Crystal & Symmetry & System & Theory & Remark & Result \\
\hline
RbMo26Bi4 & P4/mmm & - & r²SCAN & - & net magnetic moment μ 0.00 μB per atom \\
LaCo2B2C & I4/mmm & (112) surface & r2SCAN+rVV10 & - & surface energy 1.58 J/m^2 \\
Th2ZrO6 & Immm & - & r²SCAN & - & crystal density 8.96 g cm⁻³; decomposition energy (negative if stable) 91 meV/atom; energy of cohesion 7.80 eV/atom \\
Na2H3IO6 & R3 & - & HSE & - & calculated smallest direct gap 5.08 eV \\
Na2ThMoO6 & Cmc21 & - & DD-r2SCANH with spin-orbit coupling & - & energy by which the lowest direct gap exceeds the band gap with the DD-r2SCANH functional 0.11 eV \\
Cs2CuSbSe4 & Fddd & - & HSE & - & formation energy from the elements -0.72 eV/atom \\
ZnAlON & P42/m & Be on Al's site & derived from HSE06, and from the study of a defect (r2SCAN, against HSE06's band edges, with one trapped carrier's self-interaction removed) & - & impurity acceptor level depth, measured from the closest band edge 1.48 eV \\
In4Nb7Mo5O24 & Cm & - & r²SCAN & - & crystal density 5.07 g cm⁻³; decomposition energy (negative if stable) 211 meV/atom; energy of cohesion 5.87 eV/atom \\
FePt5I12 & I-4m2 & - & r2SCAN+rVV10 & - & maximum local magnetic moment 3.50 Bohr magnetons; μ_0M_s 0.00 T; energetic preference for ferromagnetism over the lowest-lying alternative ordering -1 meV per magnetic atom \\
MnO(213) slab & I-4m2 & - & r²SCAN & may be polar & surface energy 1.23 J/m^2 \\
LiPb4GdTh6Cl36 & P-3 & - & r2SCAN+rVV10 & - & G-modulus 8 GPa; tensile modulus 21 GPa \\
BaSi2O2N2 & P21/c & - & r²SCAN & - & formation energy from the elements -2.29 eV/atom \\
GdSiSe3 & P21/c & - & r²SCAN & the magnetic order is undecided & maximum local magnetic moment 7.00 Bohr magnetons; μ_0M_s 0.00 T; energetic preference for ferromagnetism over the lowest-lying alternative ordering -1 meV per magnetic atom \\
Na4Pt7Ga6(110) slab & Im-3m & - & r²SCAN & - & surface energy 1.11 J/m^2 \\
Cu3Cd2In3Si4S16 & P-4 & - & derived from HSE06, and from the study of doping limits (r2SCAN, against HSE06's band edges) & - & doping-limit window width 0.86 eV \\
NaLiSr4BiAsTe2 & Pmmn & neutral Te vacancy, Te-rich & r2SCAN+rVV10 & - & energy of formation 4.61 eV \\
BaTiN2 & P4/nmm & - & r2SCAN+rVV10 & - & net magnetic moment μ 0.00 μB per atom \\
Hf2BN & P-6m2 & - & r²SCAN & - & formation energy from the elements -1.37 eV/atom \\
Co2GaB2 & Immm & - & r²SCAN & - & incompressibility 196 GPa \\
LiSbO3 & Pnna & - & r2SCAN+rVV10, averaged at 300 K & - & mean hole effective mass mh* 2.53 m_0 \\
GaWTe3 & P3 & - & r2SCAN+D4 & - & net magnetic moment μ 0.00 μB per atom \\
Mg7Nb2O6N3 & P-3m1 & - & r²SCAN & - & incompressibility 183 GPa \\
NiSnTeO6 & P-31c & - & HSE & - & formation energy from the elements -1.30 eV/atom \\
MgInGaS4 & P4122 & - & r2SCAN+rVV10 & - & net magnetic moment μ 0.00 μB per atom \\